Calculated properties

Sc5Mo2 (No. 139) by r2SCAN (remark: the magnetic order is undecided) => largest atom-resolved magnetic moment 0.60 μB, saturation magnetic polarisation Js 0.19 T, abs(P(EF)) 3 %, energy advantage of parallel spin alignment over the best alternative arrangement -1 meV per magnetic atom
NiCu7 (No. 225) by r2SCAN, for the best-conducting or the mean polarisation (remark: above a zero of ε1 at 4.66 eV that is too damped to count) => lowest plasmon energy for the most conductive or the average polarisation 10.49 eV
Y4NiS3 (No. 166) by LDA => G 46 GPa, Young's modulus E 120 GPa
CuMn4GaS8 (No. 216) by r2SCAN => formation energy from the elements -0.84 eV/atom
Mg8Ru (C2/m) by r2SCAN => mean atomic volume 19.9 Å3/atom
Y3InO6 (No. 36) by r2SCAN => net magnetic moment μ 0.00 Bohr magnetons per atom
Li6In3Sn (No. 11) by r2SCAN => formation energy from the elements -0.36 eV/atom
YWC2 (103) (No. 62) by r2SCAN => surface energy σ 1.98 J m⁻²
Ti2GaGe3 (No. 38) by r2SCAN with the coupling to phonons => r2SCAN electronic specific heat coefficient γ, including any spin-orbit correction 5.44 mJ/(mol K²)
Sr2Cd6In (100) (No. 63) by r2SCAN => surface energy σ 0.64 J m⁻²
CsLi2P (Pmmn) by r2SCAN+rVV10 => crystallographic density Dx 2.99 g/cm³, energy above the convex hull of competing phases -10 meV per atom, cohesive energy of the solid 2.56 eV/atom
Pb2TeO5 (No. 15) by r2SCAN => largest eigenvalue of κ_lat (r2SCAN, phonon BTE, T = 300 K) 1.93 W/(m K)
cation-ordered orthorhombic ZnTiN2 by HSE06 => theoretical electronic band gap 3.60 eV
NbSe2Br2 (No. 2) by derived from AMSET without the carriers' screening of phonons (r2SCAN's bands fitted to HSE06's, with spin-orbit coupling), and from the phonons' Boltzmann equation (r2SCAN+rVV10) => maximum p-type thermoelectric figure of merit at 600 K (κL scaled from 300 K) 0.121
MgZr4N5 (I4/m), (310) surface by r2SCAN => WF 2.06 eV
half-Heusler VRuSb by r2SCAN+rVV10 => K0 181 GPa
PrRh6Ge4 (20-21) (No. 187) by r2SCAN => surface energy σ 1.65 J m⁻²
VFe (No. 227) by r2SCAN => formation energy from the elements -0.08 eV/atom
NaZn3Ga2 (No. 191) by r2SCAN => mean atomic volume 17.9 Å3/atom
Tm3S4 (No. 65) by r2SCAN+rVV10 => crystallographic density Dx 6.75 g/cm³, energy above the convex hull of competing phases 4 meV per atom, electronic density of states at the Fermi level N(EF) 0.21 per eV per atom
rock-salt ScS (Fm-3m) by r2SCAN => phonon-limited resistivity at 300 K along the most conductive direction (r2SCAN, with any spin-orbit correction) 31.75 μΩ cm
Mn2AlCr3Se8 (No. 166) by r2SCAN => theoretical electronic band gap 0.66 eV
PbBi2Se4 (No. 166) by r2SCAN+rVV10 => mean atomic volume 29.0 Å3/atom
Li4Ni3Ti3Nb2O16 (No. 1) by r2SCAN+U => net magnetic moment μ 0.00 Bohr magnetons per atom